Computed values

Calculations on HfCu₂ intermetallic [P6/mmm, hexagonal] (ε_biax = +0.75% in the (0001) plane) with HSE (remark: without LO-TO splitting) yield a highest phonon wavenumber at q = 0 (without LO–TO splitting) of 217 cm^-1. Calculations on RbAg₂AuS₂ (rubidium silver gold sulfide) [C2/m, monoclinic] (ε_biax = +0.8% in the (010) plane) with r²SCAN (remark: without LO-TO splitting) yield a highest phonon wavenumber at q = 0 (without LO–TO splitting) of 346 cm^-1. With r²SCAN+D3(BJ), we obtain for O3-NiO₂ (remark: without LO-TO splitting) a highest phonon wavenumber at q = 0 (without LO–TO splitting) of 683 cm^-1. Calculations on HgSnBiSb (mercury tin bismuth antimonide) [I2₁2₁2₁, orthorhombic] with GGA-PBEsol (remark: without LO-TO splitting) yield a highest phonon wavenumber at q = 0 (without LO–TO splitting) of 165 cm^-1. Calculations on MgV₂S₆ (magnesium vanadium sulfide) [C2/m, monoclinic] (ε_biax = -3% in the (001) plane) with GGA-PBEsol (remark: without LO-TO splitting) yield a highest phonon wavenumber at q = 0 (without LO–TO splitting) of 546 cm^-1. With PET-MAD-S 1.6 (machine-learned potential), we obtain for TiVAlN [P-6m2] (remark: without LO-TO splitting) a highest phonon wavenumber at q = 0 (without LO–TO splitting) of 564 cm^-1. Calculations on Ba₂CdF₆ (barium cadmium fluoride) [Immm, orthorhombic] with r²SCAN (remark: without LO-TO splitting) yield a highest phonon wavenumber at q = 0 (without LO–TO splitting) of 350 cm^-1. With r²SCAN, we obtain for Mg₂La intermetallic [Fd3̄m, cubic] (remark: without LO-TO splitting) a highest phonon wavenumber at q = 0 (without LO–TO splitting) of 297 cm^-1.